Calculated properties

rev-vdW-DF2//r2SCAN+rVV10 predicts that the reaction SiHCl* → SiCl* + H* (decomposition of an adsorbed fragment; the group's H moves to a surface Si atom that is bonded to its site) bridging neighbouring atoms of two dimers in one row (Si and Si) on otherwise clean Si(001)-2×1 (2.36 nm² cell) (remark: r2SCAN+rVV10 missed its lab check on barriers; a spin crossing wasn't calculated; a state with two lone dangling bonds may have a lower, spin-polarized form) has an activation barrier of 0.60 eV.

r2SCAN+rVV10 predicts that the reaction Ti(NMe2)4 → Ti(NMe2)3* + NMe2* (Ti(NMe2)4 = tetrakis(dimethylamido)titanium) on amorphous HfO2 surface with an OH density of 6.7 nm⁻² (cell footprint 1.19 nm²) (remark: this method missed its lab check on barriers; a lower path may exist; includes a rearrangement of the surface; one patch of a glass that a learned potential made) has an energy barrier with respect to the adsorbed state of 1.07 eV.